Simulation summary

Formula	Case	Theory	Remark	Result
β-Ga2O3	S_O center, charge +2, on the O site with 3 Ga at 1.84 to 1.94 Å, atom: O with 1 S at 1.69 Å and 2 Ga at 1.95 to 2.19 Å, 1.7 Å from the defect	HSE06 ΔSCF on r2SCAN geometries	such values missed their lab check	oxygen 1s core-electron binding energy minus its value at the same site in the defect-free lattice 2.60 eV; ΔE_B(O 1s) relative to the perfect-crystal O site average 2.37 eV
low-density a-InGaZnO4 model with ρ = 5.24 g·cm⁻³	O atom (neighbours Ga at 1.75 Å (which has 3 O), Zn at 1.98 Å (5 O), Zn at 2.01 Å (4 O); 3.06 Å from the defect) at an O vacancy (charge +2; the missing O was bonded to 2 Ga and 1 Zn; nearest metals Ga at 2.3 Å, Ga at 2.8 Å, Zn at 3.4 Å and In at 4.0 Å)	r2SCAN ΔSCF	not checked against measurements; a learned potential made the glass; without the cell's charged background, about 0.2 eV higher per unit of positive charge	ΔBE(O 1s) relative to the O mean in the defect-free film 0.10 eV
SiO2 on Si(110)	O atom (bonded to 1 H at 0.99 Å and 2 Si at 1.74 to 1.75 Å; bonded to the added H; 3.5 Å into the amorphous SiO2 from the interface) at interstitial H (charge +1; 4.3 Å into the amorphous SiO2 from the interface) in a stack	PBEsol ΔSCF on HSE06 geometries	atoms' shifts narrowly missed their lab check; one small model of the interface	E_B − ⟨E_B⟩ for O 1s (average taken inside the amorphous SiO2 without the defect) 3.49 eV; initial-state (IS) core-level shift ΔE_IS of O 1s, with the mean binding energy inside the defect-free amorphous SiO2 taken as zero 3.54 eV; total minus initial-state O 1s BE shift, both measured from the mean line inside the amorphous SiO2 with the defect absent -0.05 eV
amorphous ternary oxide containing gallium and zinc in a mole ratio of 1 to 5	O atom (neighbours Zn at 1.93 Å (which has 4 O), Zn at 1.97 Å (4 O), Zn at 2.02 Å (4 O), Zn at 2.05 Å (4 O)), defect-free, quenched sample 2	r2SCAN ΔSCF	not checked against measurements; a learned potential made the glass	ΔBE(O 1s) relative to the O mean in the defect-free film 0.47 eV
amorphous In-Ga-Zn-O (In:Ga:Zn = 2:3:1)	hydroxyl's O at interstitial H (charge +1)	HSE06 ΔSCF on r2SCAN geometries	a learned potential made the glass; without the cell's charged background, about 0.2 eV higher per unit of positive charge; some sites include a lasting rearrangement of the glass	avg. ΔBE(O 1s) (8 sites, vs. mean O BE of the defect-free film) 1.61 eV; O 1s core-level shift (CLS) from the mean O 1s BE of the defect-free film, minimum across 8 sites 1.07 eV; O 1s core-level binding energy shift relative to the O average in the defect-free film (maximum over 8 sites) 2.13 eV
pristine RuAl(110)	O atom (bonded to C, and to Al and Ru of the surface) of intact adsorbed HCHO, coverage 1.00 per nm²	r2SCAN ΔSCF on r2SCAN+rVV10 geometries	not checked against measurements	O 1s CLS vs. C-bonded O in gas-phase HCHO (WF of the adsorbate-free surface added) -3.58 eV; O 1s initial-state shift vs. C-bound O in HCHO(g), adsorbate-free surface work function added 0.89 eV; O 1s BE shift due to final-state effects, referenced to O bound to C in HCHO vapor (WF of the adsorbate-free surface added to the BE) -4.47 eV
dehydrated amorphous SiO2 with strained, exposed Si sites and 1.4 free OH/nm²	O atom (bonded to H and C) of intact adsorbed HCOOH, coverage 0.69 per nm²	r2SCAN ΔSCF on r2SCAN+rVV10 geometries	not checked against measurements; one small patch, and a learned potential made the glass; the surface is metastable, as it has a lower form; at best metastable, as a reacted form is lower; less sure, as electrons probably drifted into a level that the hole pulls down	O 1s core-level shift with respect to the O atom bound to H and C in gaseous HCOOH 1.85 eV; final-state (screening) part of the O 1s shift (relative to O bonded to H and C in gaseous HCOOH) -0.92 eV
sandwich of non-crystalline Al2O3 between molybdenum (110) slabs enriched in oxygen by 6.2 atoms per nm²	O atom (bonded to 1 Nb at 2.04 Å and 3 Mo at 2.09 to 2.16 Å; bonded to the added Nb; 1.3 Å outside the electrode's outer plane) at Nb on Al's site (2.1 Å into the amorphous Al2O3 from the electrode's outer plane) in a stack	LAK ΔSCF on r2SCAN geometries	atoms' shifts narrowly missed their lab check; one small model of the interface; the stack has a lower, rebuilt form	XPS binding-energy shift of O 1s from the same atom's defect-free value 0.19 eV
cassiterite (SnO2)	Ta_Sn-Al_Sn, charge 0, atom: O with 1 Ta at 1.95 Å, 1 Al at 2.08 Å and 1 Sn at 2.10 Å, 1.9 Å from the defect	PBEsol ΔSCF on r2SCAN geometries	such values missed their lab check	O 1s XPS chemical shift relative to the defect-free host 0.06 eV
amorphous In-Ga-Zn-O (In:Ga:Zn = 3:1:1)	O atom (neighbours Ga at 1.92 Å (which has 4 O), Zn at 1.99 Å (4 O), In at 2.15 Å (5 O), In at 2.48 Å (6 O); 2.55 Å from the defect) at an O vacancy (charge 0; the missing O was bonded to 2 In, 1 Ga and 1 Zn; nearest metals In at 1.4 Å, Ga at 1.7 Å, Zn at 2.5 Å, In at 2.5 Å and In at 3.7 Å)	r2SCAN ΔSCF	not checked against measurements; a learned potential made the glass	ΔBE(O 1s) relative to the O mean in the defect-free film 0.27 eV
Si(100)-(2×1):H with H–Si–Si–H dimers	O atom (bonded to 2 Si of the surface; accepting an H bond from O) of reacted H2O2 (split into O (on Si) and H2O (with no bond to the surface)), coverage 0.85 per nm²	r2SCAN ΔSCF on r2SCAN+rVV10 geometries	not checked against measurements; other products may be lower	chemical shift ΔE_b of the O 1s photoelectron line, referred to O attached to H and a second O in gas-phase H2O2 -4.69 eV; initial-state part of the O 1s shift (relative to O bonded to H and O in gaseous H2O2) -1.12 eV; final-state (screening) part of the O 1s shift (relative to O bonded to H and O in gaseous H2O2) -3.57 eV
α-Al2O3	V_Al-Cl_O, charge -2, atom: O with 3 Al at 1.76 to 1.83 Å, 2.1 Å from the defect	HSE06 ΔSCF on r2SCAN geometries	such values missed their lab check	O 1s XPS chemical shift relative to the defect-free host -2.14 eV
amorphous In-Ga-Zn-O (In:Ga:Zn = 1:1:2)	O atom (neighbours Zn at 1.92 Å (which has 4 O), Zn at 1.97 Å (6 O), In at 2.12 Å (5 O), Ga at 2.17 Å (6 O); 2.95 Å from the defect) at an O vacancy (charge 0; the missing O was bonded to 1 In, 1 Ga and 2 Zn; nearest metals Zn at 1.8 Å, Ga at 2.1 Å, In at 2.5 Å, Zn at 2.6 Å and Zn at 2.9 Å)	HSE06 ΔSCF on r2SCAN geometries	not checked against measurements; a learned potential made the glass	ΔBE(O 1s) relative to the O mean in the defect-free film -0.44 eV
amorphous In-Ga-Zn-O (In:Ga:Zn = 2:2:1)	O atom (neighbours Zn at 1.93 Å (which has 4 O), Zn at 1.96 Å (4 O), In at 2.05 Å (6 O); 2.9 Å from the defect) at interstitial H (charge -1; as H on metal; nearest metals In at 1.8 Å, Ga at 2.7 Å, In at 2.9 Å, Ga at 3.3 Å and Ga at 3.7 Å)	LAK ΔSCF on r2SCAN geometries	not checked against measurements; a learned potential made the glass; usually not the lowest form at this charge; includes a lasting rearrangement of the glass; without the cell's charged background, about 0.2 eV higher per unit of positive charge	ΔBE(O 1s) relative to the O mean in the defect-free film -0.74 eV
clean Si-Co-Si trilayer-terminated CoSi2(111)	O atom (bonded to C, and to Si of the surface) of intact adsorbed acetic acid, coverage 0.91 per nm²	RPBE ΔSCF on r2SCAN+rVV10 geometries	not checked against measurements; at best metastable, as a reacted form is lower	O 1s CLS vs. C-bonded O in gas-phase AcOH (WF of the adsorbate-free surface added) -0.06 eV
2H-WSe2	H_i-O_Se, 2H polytype, at the measured lattice, charge +1, atom: O with 1 H at 0.97 Å and 3 W at 2.19 Å, part of the defect	PBEsol ΔSCF on r2SCAN geometries	such values missed their lab check	O 1s core-level binding energy shift relative to substitutional O on the Se site in charge state 0 2.76 eV